Simulation summary

According to ωB97X-D3(BJ), the TS of the protolysis SiCl3CH3(g) + HCl(g) → SiCl4(g) + CH4(g) (on the singlet potential energy surface) has a H-C distance (forming bond) of 1.26 Å and a H-C Mayer bond order (forming bond) of 0.46.

According to ωB97X-D3(BJ), the transition state of the gas-phase protolysis MoCp2Cl2 + N2H4 → Mo(NH2NH)CpCl2 + CpH (triplet pathway, step 2 of 2) has a H-C distance (bond that the reaction forms) of 1.48 Å and a H-C Mayer bond order (bond that the reaction forms) of 0.53.

At the ωB97X-D3(BJ) level, the reactant adduct in the vapor-phase protolysis step Ta(CH3)3Cl2 + HBr → Ta(CH3)2BrCl2 + CH4 (singlet state) shows a H-C distance (bond that the reaction forms) of 3.40 Å and a H-C Mayer bond order (bond that the reaction forms) of 0.00.

According to ωB97X-D3(BJ), the TS of the protolysis ZnH(C2H5)(g) + H2(g) → ZnH2(g) + C2H6(g) (on the singlet potential energy surface) has a H-C distance (forming bond) of 1.53 Å and a H-C Mayer bond order (forming bond) of 0.26.

At the ωB97X-D3(BJ) level, the TS of the protolysis Ta(CH3)3Cl2(g) + N2H4(g) → Ta(NH2NH)(CH3)2Cl2(g) + CH4(g) (on the singlet potential energy surface) shows a H-C distance (forming bond) of 1.43 Å and a H-C Mayer bond order (forming bond) of 0.43.

According to ωB97X-D3(BJ), the transition state of the gas-phase protolysis WH2(CH3)4 + H2 → WH3(CH3)3 + CH4 (singlet path) has a H-C distance (forming bond) of 1.48 Å and a H-C Mayer bond order (forming bond) of 0.31.

At the ωB97X-D3(BJ) level, the product complex of the gas-phase protolysis MnCp2 + CH3C(O)OH → Mn(CH3C(O)O)Cp + CpH (sextet) shows a H-C distance (bond that the reaction forms) of 1.10 Å and a H-C Mayer bond order (bond that the reaction forms) of 0.89.

According to ωB97X-D3(BJ), an intermediate of the gas-phase protolysis Ti(CH3)2Cp2 + HI → Ti(CH3)2CpI + CpH (spin singlet, having only the reactant's Ti-C and the product's H-C among the reacting bonds) has a H-C distance (bond that the reaction forms) of 1.19 Å and a H-C Mayer bond order (bond that the reaction forms) of 0.64.